First-principles data

tetragonal PTO, uniaxially strained by -3% along [100] by HSE → calculated band gap 3.24 eV